Simulation summary

Hf4AgN2 (Cmcm, orthorhombic) / DFT (r2SCAN) / silver electric field gradient (Vzz): 9.46 ×10²¹ V/m² / asymmetry parameter of the electric field gradient at Ag: 0.56 / nitrogen electric field gradient (Vzz): 0.44 ×10²¹ V/m² / asymmetry parameter of the electric field gradient at N: 0.96 / absolute value of the nuclear quadrupole coupling constant of nitrogen: 0.216 MHz / N NQR frequency ν_NQR (highest line): 0.214 MHz
Cs2LiCrI6 (P-3m1, trigonal) / hybrid DFT (HSE06) / maximum absolute site-projected moment within Cr spheres: 3.20 μB
Cu8Au4In (Pmm2, orthorhombic) / DFT (r2SCAN) / indium electric field gradient (Vzz): 17.7 ×10²¹ V/m² / asymmetry parameter of the electric field gradient at In: 0.24 / absolute value of the nuclear quadrupole coupling constant of indium: 331 MHz / In NQR frequency ν_NQR (highest line): 55.0 MHz
SrY2Al9 (R-3m) / DFT (r2SCAN) / real part of the dielectric function at 633 nm: -12 / imaginary part of the dielectric function at 633 nm: 27
La2Al3Ge4 (Cmce, orthorhombic) / DFT (r2SCAN) / imaginary part of the interband dielectric function at 3 eV: 21 / imaginary part of the interband dielectric function at 5 eV: 8.4
Cs2CuVS4 (Fddd) / r²SCAN+rVV10 / incompressibility: 23 GPa
Tl2Cu3RuF12 (C2/m, monoclinic) / r²SCAN+U / energy above the convex hull: 20 meV per atom / theoretical density: 5.41 g/cc / formation energy with SOC: -1.938 eV/atom
Rb5AgAs2 (P6_3/mmc, hexagonal) / r²SCAN+rVV10 / electron effective mass m*: 0.24 m_e
CeAl2CmO6 (Imm2, orthorhombic) / r²SCAN+U / spin splitting between the valence band edges: 1.68 eV / energy separation between the spin-up and spin-down conduction band minima: 0.12 eV
NaAgUS3 (P2_1/m, monoclinic) / DFT (r2SCAN) / average net Bader charge per Na atom: 0.87 e / average net Bader charge per Ag atom: 0.40 e / average net Bader charge per U atom: 2.09 e / average net Bader charge per S atom: -1.12 e
FeIr4Al3 (P4/mmm, tetragonal) / DFT (r2SCAN) / μ_Fe: 3.42 μB / μ_Ir: 0.30 μB
CsNaF3 (C2/m, monoclinic) / DFT (r2SCAN) / cell volume per atom: 19 Å³/atom
Sr2Pd3AgZn4 (P-4m2) / DFT (r2SCAN) / calculated energy gap: 0.0 eV
BaPt(AsO4)2 (P-3, trigonal) / DFT (r2SCAN) / Pugh's ductility index (B/G): 1.59 / longitudinal sound velocity: 4.18 km/s / shear sound velocity: 2.45 km/s / Debye sound velocity vD: 2.71 km/s / Debye temperature: 335 K / κ_min: 0.87 W/mK
Cu5Ge4 (C2, monoclinic) / DFT (r2SCAN) / ⟨V_Bader⟩(Cu): 12.3 Å³ / ⟨V_Bader⟩(Ge): 17.7 Å³
LaRhIrAl5 (Imm2, orthorhombic) / DFT (r2SCAN) / perceptual lightness L*: 77 / CIELAB a*: 0.00 / b* coordinate in CIELAB colour space: 2 / C*: 2
Ta2Rh5Ge (Pbam) / DFT (r2SCAN) / absorption cross section per unit volume of a small sphere in water from 400 to 700 nm: 6.5 μm²/μm³ / absorption cross section per unit volume of a small sphere in water from 700 to 1350 nm: 3.3 μm²/μm³
Sc2Mn2Ge2C (I4/mmm, tetragonal) / DFT (r2SCAN) / average net Bader charge per Sc atom: 1.56 e / average net Bader charge per Mn atom: 0.79 e / average net Bader charge per Ge atom: -1.49 e / average net Bader charge per C atom: -1.71 e
Ti5VN6 (C2/m, monoclinic) / DFT (r2SCAN) / incompressibility: 286 GPa
CrRhZnGa (F-43m, cubic) / DFT (r2SCAN) / occupation n_3d per Cr atom: 5.2 / occupied Cr 3d band centre relative to EF: -1.97 eV / occupation n_4d per Rh atom: 8.5 / occupied Rh 4d band centre relative to EF: -2.63 eV / occupation n_3d per Zn atom: 9.9 / occupied Zn 3d band centre relative to EF: -7.38 eV
Mn2GaAl (P4/mmm, tetragonal) / DFT (r2SCAN) / unscreened Drude ħω_p: 3.75 eV / lowest unscreened intraband plasma energy over electric-field directions: 3.02 eV / lowest bulk plasmon energy: 16.76 eV / solar absorptivity of the opaque material: 45 % / daylight transmittance of a 10 nm film: 28 % / bandwidth of hyperbolic dispersion: 0.00 eV
Rb2NiBr2Cl2 (Cmmm) / r²SCAN+U+rVV10 / occupation n_3p per Cl atom: 5.7 / VBM-referenced center of mass of the occupied Cl 3p partial DOS: -1.89 eV
CuFeCrO4 (P4_122, tetragonal) / DFT (r2SCAN) / ⟨μ_spin(Cu)⟩ including induced moments: 0.84 μB / ⟨μ_spin(Fe)⟩ including induced moments: 4.59 μB / ⟨μ_spin(Cr)⟩ including induced moments: 2.76 μB
TiRhIrAl (F-43m) / DFT (r2SCAN) / Ti-3d N(EF) per eV per Ti atom: 0.64 / Rh-4d N(EF) per eV per Rh atom: 0.63 / Ir-5d N(EF) per eV per Ir atom: 0.44 / Al-3p N(EF) per eV per Al atom: 0.17